First-principles data

Q: What does HSE06+D3(BJ) give for monoclinic C8H6O2 (P2_1/c) (remark: doubtful: the cell may not be fully relaxed)?
A: The volume per atom is 10.3 Å³/atom.

Q: What does DFT-HSE06 give for orthorhombic AuCr2N (Pmmn) (remark: not the ground state; doubtful)?
A: The computed VBM–CBM gap is 0.00 eV.

Task: estimate the DFT-r2SCAN result for trigonal CrAg2O2 (P-3m1) (uud state).
Answer: magnetic moment 0.18 μ_B/atom

Task: estimate the PET-OMat-S (machine-learned potential) result for LaTlSeTe (P-6m2).
Answer: compression modulus 31 GPa